Simulation summary

Calculations on a Zn atom (bonded to 4 O at 1.95 to 2.08 Å) in amorphous phase of In-Ga-Zn-O with 1:1:2 cation stoichiometry (pristine, quenched model 6) with DFT-r2SCAN (remark: such values missed their lab check; a learned potential made the glass) yield an electric quadrupole interaction constant C_Q(⁶⁷Zn) of 17.2 MHz and a η (EFG) of 0.88.
With DFT-HSE06, we obtain for a Cr atom occupying a Hf lattice site in monoclinic HfO2 (charge +1, spin 1/2, about C1 symmetry, nucleus: O with 1 Cr at 1.77 Å and 2 Hf at 2.15 to 2.19 Å, 1.77 Å from the atom with the most spin) an isotropic hyperfine interaction with the oxygen-17 nucleus of 3.85 MHz, a ¹⁷O dipolar hyperfine coupling T (A∥ = a_iso + 2T) of -12.4 MHz, a ¹⁷O quadrupolar coupling constant C_Q of -3.95 MHz, a quadrupole asymmetry parameter of 0.45, a spin density integrated over the atom's Voronoi cell of 0.010 electrons and a s contribution to the site's PAW-sphere spin magnetisation of -0.001 electrons.
With ωB97M-V/SMD//B3LYP-D4, we obtain for the intermediate in the aqueous cleavage of the Si-O bond of SiH2(OSiH3)-OSiH3 (a cluster model of hydrogen silsesquioxane) by water (helped by H3PO4) (3 further explicit waters, etchant at 1 mol/L, associative path; at this point: adduct) a WBI(Si–O_leaving) of 0.48, an IAO charge on the central Si atom of 1.33 e and a leaving O atom charge (IAO) of -0.99 e.
Calculations on ZB GaN containing 8.33% lanthanum (cation basis) (zero stress, one Ga44La4N48 special quasirandom structure (SQS)) with HSE06 on r2SCAN+rVV10 geometries (remark: not checked against measurements) yield a VBO vs. wurtzite phase, anion-site alignment of -0.06 eV and a conduction band edge position relative to the wurtzite conduction band edge, aligned at the anions of -0.10 eV.
Calculations on gaseous FeO(OH)2 (name: dihydroxooxoiron) with ωB97M-V//ωB97X-D3(BJ) (remark: not checked against measurements; the double hybrid and the other functionals disagree) yield an adiabatic EA of 2.85 eV.
With RPBE//rev-vdW-DF2, we obtain for Ni(iPr-dad) adsorbed on Al/Ni-terminated NiAl(110) (iPr-dad: 1,4-diisopropyl-1,4-diazabutadiene) (remark: the same calculation in rev-vdW-DF2 missed its lab check) an E_f (vs. Ni(s), CH4(g), NH3(g), H2(g)) of 9.52 eV.
With r2SCAN+rVV10, we obtain for a freestanding (110)-oriented tetragonal Hf0.5Zr0.5O2 (P42/nmc) thin film with a thickness of 6 cation layers (planes indexed in a 3.6 × 3.6 × 5.2 Å lattice, alternating hafnium and zirconium planes, oxygen adatoms bound as peroxide at 1 per 26 Å² on each face) (remark: not checked against measurements; it may have no barrier to the lower form; only metastable) a modulus of the in-plane polar displacement u_IP (cations relative to anions, slab centre) of 0.044 Å and an abs. OOP polar displacement, cations vs. anions, film center of 0.002 Å.
With RPBE//rev-vdW-DF2, we obtain for breakdown of Al(CH3)ClF already adsorbed on Al/Ir-terminated IrAl(110) into AlClF* and CH3* (remark: this method puts whole depositions too far uphill) a reaction energy relative to isolated adsorbed species, without coadsorbate interactions of -0.18 eV.
Calculations on the gas-phase reaction Ag(OMe) → AgH + HCHO with CCSD(T)//PBE0-D3(BJ) (remark: not checked against measurements) yield a single-step barrier height in enthalpy at 298 K of 114.9 kJ mol⁻¹.
Calculations on gaseous Fe(acac)2 (name: bis(acetylacetonato)iron) with ωB97M-V//ωB97X-D3(BJ) yield a Fe 3d weight in the hole orbital created by vertical ionization of 91 %, a C 2p weight in the hole orbital created by vertical ionization of 7 % and a r_rms of the orbital vacated on vertical ionisation of 1.2 Å.
With DFT-r2SCAN, we obtain for an O atom (bonded to 1 In, 1 Ga and 2 Zn; 3.45 Å from the defect) at an O vacancy (charge +2; the missing O was bonded to 1 In, 1 Ga and 1 Zn; nearest metals In at 2.1 Å, Zn at 2.2 Å, Ga at 2.4 Å, Zn at 2.9 Å and Zn at 3.0 Å) in amorphous InGaZnO4 (remark: not checked against measurements; a learned potential made the glass; without the cell's charged background, about 0.2 eV higher per unit of positive charge; with the core hole its sign may differ) an initial-state O 1s core-level binding energy shift relative to the O average in the defect-free film of 0.41 eV and an initial-state O 1s core-level shift (CLS) from the same atom's binding energy in the pristine structure of 0.15 eV.
Calculations on the etch step *Ga + *OH + HF(g) → *Ga-F + H2O(g) (HF turning OH into H2O) on GaN(10-10) facet whose top Ga atoms each carry one OH and whose top N atoms each carry one H (0.99 nm² supercell) with RPBE//r2SCAN+rVV10 (remark: not checked against measurements) yield an E_ads of the reactant (negative if bound) of -0.45 eV, a ΔE (separated reactants → separated products) of -0.31 eV, a reaction energy from separated reactants to separated products at the most favorable site found of -0.32 eV, an energy change on forming the adsorbed products from the separated reactants of -0.12 eV and a desorption energy E_des of the volatile product of -0.19 eV.
With B2GP-PLYP-D3(BJ)//ωB97X-D3(BJ), we obtain for the loss of Cl⁻ from MoO2ClI on gas-phase electron attachment to leave neutral MoO2I (remark: not checked against measurements) a thermochemical threshold at 0 K of 0.88 eV.
Calculations on O-deficient site (V_O) with added N close to the a-Al2O3/a-InGaZnO4 interface (d_int = 1.6 Å (in a-InGaZnO4, from interface #2)) with DFT-r2SCAN (remark: one site in one model; includes a wider rearrangement of the stack; not checked against measurements) yield a binding energy of N relative to a free N atom (positive if bound), charge state +1 before and after binding of 2.93 eV.
Calculations on bis(ethylcyclopentadienyl)ruthenium adsorbed on a full inhibitor layer of butanethiol (bound by BuSH → C4H9S* + ½ H2; 5.9 per nm²), less one molecule per cell, on bare Mo(110) slab (1.54 nm² surface unit cell) with rev-vdW-DF2//r2SCAN+rVV10 (remark: not checked against measurements) yield an E_ads of the molecule (negative = bound) of -0.62 eV.
Calculations on the model's 57 O atoms bonded to two Si in the amorphous SiO2 in a stack of orthorhombic HfO2(100) on amorphous SiO2 with PBEsol on HSE06 geometries (remark: atoms' shifts narrowly missed their lab check; one small model of the interface; includes this model's interface dipole) yield a mean initial-state O 1s binding-energy shift (relative to the mean line inside the orthorhombic HfO2) of 0.07 eV, a lowest initial-state O 1s binding-energy shift (relative to the mean line inside the orthorhombic HfO2) of -0.37 eV and a highest initial-state O 1s binding-energy shift (relative to the mean line inside the orthorhombic HfO2) of 0.58 eV.
Calculations on the surface step CH2* + O* → CH* + OH* on the (0001) face of cobalt with rev-vdW-DF2 (remark: this method missed its lab check) yield an E_act vs. separately adsorbed reactants of 1.09 eV.
Calculations on an O atom (bonded to 1 In and 3 Zn; 3.00 Å from the defect) at an O vacancy (charge 0; the missing O was bonded to 4 Zn; nearest metals Zn at 1.5 Å, Zn at 1.8 Å, Zn at 1.9 Å, Zn at 2.8 Å and Zn at 3.3 Å) in amorphous phase of In-Ga-Zn-O with 1:1:4 cation stoichiometry with HSE06 on r2SCAN geometries (remark: such values missed their lab check; a learned potential made the glass) yield a ¹⁷O C_Q of 2.52 MHz.
With PBEsol on HSE06 geometries, we obtain for substitutional Re in c-Si (charge +1, spin 1, about Td symmetry, nucleus: Si with 4 Si at 2.35 to 2.37 Å, 3.88 Å from the atom with the most spin, mean of 12 alike) (remark: another electronic state than HSE06's; not a gapped ground state in this method) a spin density integrated over the atom's Voronoi cell of 0.012 electrons.
With DD-PBE0 on r2SCAN geometries, we obtain for an interstitial Cu in phosphosilicate glass, one P to every eight Si (in charge state 0, mean value across supercells) (remark: not checked against measurements; the glass is a bond-switching model; an electronic state is unsure) an activation barrier for moving 10 Å from the ground-state site of 1.25 eV.
Calculations on an O atom (of a hydroxyl; neighbours Zn at 1.99 Å (which has 4 O), In at 2.12 Å (6 O), In at 2.55 Å (6 O); H at 0.985 Å; 0.98 Å from the defect) at interstitial H (charge +1; as a hydroxyl; nearest metals Zn at 2.5 Å, Zn at 2.7 Å, Ga at 2.8 Å, In at 2.8 Å and In at 2.9 Å) in amorphous phase of In-Ga-Zn-O with 2:2:1 cation stoichiometry with DFT-r2SCAN (remark: not checked against measurements; a learned potential made the glass; without the cell's charged background, about 0.2 eV higher per unit of positive charge; with the core hole its sign may differ) yield an initial-state O 1s core-level binding energy shift relative to the O average in the defect-free film of 0.68 eV and an initial-state O 1s core-level shift (CLS) from the same atom's binding energy in the pristine structure of 1.59 eV.
With r2SCAN+rVV10, we obtain for the reaction O-[C5H13O2Si]* + MoCl5 → O-MoCl4* + [C5H13O2Si]Cl at a full inhibitor layer of trimethoxy(propyl)silane (bound by Si(nPr)(OMe)3 + H* → SiC5H13O2* + CH4O; 2.8 per nm²) on amorphous SiO2 with 4.1 OH/nm² (1.45 nm² surface unit cell) (remark: an unconfirmed saddle; one patch of a glass that a learned potential made; the slab has a lower form) a transition-state Si–Cl distance (reacting atoms) of 3.29 Å, a transition-state Mo–O distance (reacting atoms) of 2.02 Å, a transition-state Si–O distance (reacting atoms) of 2.38 Å and a transition-state Mo–Cl distance (reacting atoms) of 2.33 Å.
With RPBE//rev-vdW-DF2, we obtain for the reaction Ir(CH3NC(CH3)NCH2)(CO)2* → Ir(CO)2* + CH3NC(CH3)NCH2* on Ir(111) (remark: this method puts whole depositions too far uphill) a reaction energy relative to isolated adsorbed species, without coadsorbate interactions of -0.58 eV.
With PBE0-D3(BJ)//ωB97X-D3(BJ), we obtain for the AsH(SiH3)⁻ + H dissociation channel of electron attachment to an isolated AsH2(SiH3) molecule (remark: not checked against measurements) a thermochemical threshold at 0 K of 1.31 eV.